Calculated properties

Formula & Case & Functional & Remark & log₁₀ k (T = 200 °C, k in s⁻¹) & log₁₀ k (T = 300 °C, k in s⁻¹) & log₁₀ k (T = 400 °C, k in s⁻¹) \\
\hline
O out-diffusion at the Si/Ti-terminated Ti5Si3(0001) surface & 4.2 O/nm² adlayer (2 per cell), initial state: weakest-bound atom at its most stable site up to 2.15 Å deep, final state: at its most stable surface site, others adsorbed throughout & BEEF-vdW + harmonic transition-state theory on rescaled rev-vdW-DF2 geometries and vibrations & not checked against measurements; the saddle leads to a state with another adatom moved & -13.9 & -9.2 & -5.9 \\